Simulation summary

At the DD-PBE0 on HSE06 geometries level, the carbon-zirconium pair (C_Si–Zr_Si) in alpha-quartz silica (charge +1, spin 1/2, about C1 symmetry, nucleus: Si with 4 O at 1.60 to 1.68 Å, 1.68 Å from the atom with the most spin) (remark: the isotropic part lacks core polarization) shows a Fermi-contact hyperfine coupling a for silicon-29 of 39.6 MHz and a silicon-29 dipolar hyperfine coupling constant (A∥ − A_iso)/2 of -0.80 MHz.
At the DD-PBE0 on HSE06 geometries level, the boron-selenium pair (B_Si–Se_Si) in silicon (charge 0, spin 1/2, about Cs symmetry, nucleus: Si with 4 Si at 2.36 Å, 8.07 Å from the atom with the most spin, mean of 2 alike) (remark: probably depends on the cell's size; the isotropic part lacks core polarization) shows a Fermi-contact hyperfine coupling a for silicon-29 of -13.4 MHz and a silicon-29 dipolar hyperfine coupling constant (A∥ − A_iso)/2 of -0.34 MHz.
According to DFT-HSE06, a vanadium atom occupying a hafnium lattice site in hafnium silicate (No. 141) (charge 0, spin 1/2, about D2d symmetry, nucleus: Si with 4 O at 1.63 Å, 2.94 Å from the atom with the most spin, mean of 2 alike) (remark: the isotropic part lacks core polarization) has a Fermi-contact hyperfine coupling a for silicon-29 of -2.71 MHz and a silicon-29 dipolar hyperfine coupling constant (A∥ − A_iso)/2 of -0.68 MHz.
At the DD-PBE0 on HSE06 geometries level, a manganese interstitial defect (Mn_i) in zincblende Si0.5Ge0.5 (No. 216) (an ordered alloy, charge +1, spin 2, about C3v symmetry, nucleus: Si with 4 Ge at 2.39 to 2.46 Å and 1 Mn at 2.52 Å, 2.52 Å from the atom with the most spin, mean of 3 alike) (remark: the isotropic part lacks core polarization) shows a Fermi-contact hyperfine coupling a for silicon-29 of 5.14 MHz and a silicon-29 dipolar hyperfine coupling constant (A∥ − A_iso)/2 of 1.06 MHz.
At the DD-PBE0 on HSE06 geometries level, the silicon-titanium pair (Si_Al–Ti_Al) in aluminum nitride (charge -1, spin 3/2, about C1 symmetry, nucleus: Si with 4 N at 1.68 to 1.79 Å, part of the defect, 3.21 Å from the atom with the most spin) (remark: the isotropic part lacks core polarization) shows a Fermi-contact hyperfine coupling a for silicon-29 of -31.0 MHz and a silicon-29 dipolar hyperfine coupling constant (A∥ − A_iso)/2 of -0.79 MHz.
According to DD-PBE0 on HSE06 geometries, the boron-hafnium pair (B_Si–Hf_Si) in beta-silicon nitride (No. 176) (charge 0, spin 1/2, about Cs symmetry, nucleus: Si with 4 N at 1.73 to 1.75 Å, 3.31 Å from the atom with the most spin, mean of 2 alike) (remark: the isotropic part lacks core polarization) has a Fermi-contact hyperfine coupling a for silicon-29 of 3.60 MHz and a silicon-29 dipolar hyperfine coupling constant (A∥ − A_iso)/2 of -0.43 MHz.
According to r2SCAN on HSE06 geometries, Al on Si's site next to interstitial H in ZrSiO4 (I41/amd) (charge +1, spin 1/2, about C1 symmetry, nucleus: Si with 4 O at 1.62 to 1.63 Å, 3.44 Å from the atom with the most spin) (remark: the isotropic part lacks core polarization) has a Fermi-contact hyperfine coupling a for silicon-29 of 3.38 MHz and a silicon-29 dipolar hyperfine coupling constant (A∥ − A_iso)/2 of -0.30 MHz.
At the PBEsol on HSE06 geometries level, the beryllium-titanium pair (Be_Si–Ti_Si) in 4H-silicon carbide (4H polytype, charge -1, spin 1/2, on the hexagonal site of Si and the quasi-cubic site of Si, about C1 symmetry, nucleus: Si with 4 C at 1.86 to 1.90 Å, 1.86 Å from the atom with the most spin, the 3rd highest in isotropic coupling's size of 3 such) (remark: the isotropic part lacks core polarization) shows a Fermi-contact hyperfine coupling a for silicon-29 of 15.7 MHz and a silicon-29 dipolar hyperfine coupling constant (A∥ − A_iso)/2 of 0.15 MHz.
At the DFT-HSE06 level, a vanadium atom occupying a silicon lattice site in sinoite (disilicon dinitride oxide) (charge -1, spin 1, about C1 symmetry, nucleus: Si with 1 O at 1.64 Å and 3 N at 1.67 to 1.74 Å, 3.2 Å from the atom with the most spin) (remark: the isotropic part lacks core polarization) shows a Fermi-contact hyperfine coupling a for silicon-29 of -10.7 MHz and a silicon-29 dipolar hyperfine coupling constant (A∥ − A_iso)/2 of -0.79 MHz.
According to PBEsol on HSE06 geometries, the silicon-copper pair (Si_Hf–Cu_i) in monoclinic hafnium oxide (No. 14) (charge +2, spin 1/2, about C1 symmetry, nucleus: Si with 5 O at 1.65 to 1.84 Å and 1 Cu at 2.52 Å, part of the defect, 2.52 Å from the atom with the most spin) (remark: the isotropic part lacks core polarization) has a Fermi-contact hyperfine coupling a for silicon-29 of 8.01 MHz and a silicon-29 dipolar hyperfine coupling constant (A∥ − A_iso)/2 of -0.47 MHz.
At the r2SCAN on HSE06 geometries level, Si on La's site next to Y on La's site in hexagonal La2O3 (P-3m1) (charge 0, spin 1/2, about Cs symmetry, nucleus: Si with 4 O at 1.64 to 1.68 Å, 1 Y at 3.19 Å and 2 La at 3.24 Å, part of the defect, 3.19 Å from the atom with the most spin) (remark: this charge is never the stable one; the isotropic part lacks core polarization) shows a Fermi-contact hyperfine coupling a for silicon-29 of -15.8 MHz and a silicon-29 dipolar hyperfine coupling constant (A∥ − A_iso)/2 of -0.38 MHz.